Simulation summary

isolated slab with 6 metal-atom layers built from bulk ferroelectric Pca21 ZrO2 in the (111) orientation, polar c axis, 1×2 supercell, 2 OH⁻ adsorbed on the positive surface and as many H⁺ on the negative surface per 92 Å² cell / one-shot HSE06 on r2SCAN+rVV10 orbitals and geometries (remark: not checked against measurements; sensitive to the arrangement of H) / ionization energy shift with respect to the bare film (referenced to the bulk band edge, average of both faces) -0.86 eV
isolated slab with 6 metal-atom layers built from bulk ferroelectric Pca21 Hf0.5Zr0.5O2 in the (010) orientation, P_s along c, interleaved Hf and Zr atomic layers, double-sided NH3 adsorption, 1 per side per 27 Å² cell / one-shot HSE06 on r2SCAN+rVV10 orbitals and geometries (remark: not checked against measurements; sensitive to the arrangement of H) / ionization energy shift with respect to the bare film (referenced to the bulk band edge, average of both faces) -2.07 eV
freestanding HfO2 membrane with (110) faces and 8 cation layers, derived from the monoclinic P21/c polymorph, 3 H2O adsorbed on each surface per 38 Å² cell / one-shot HSE06 on r2SCAN+rVV10 orbitals and geometries (remark: not checked against measurements; sensitive to the arrangement of H) / ionization energy shift with respect to the bare film (referenced to the bulk band edge, average of both faces) -0.07 eV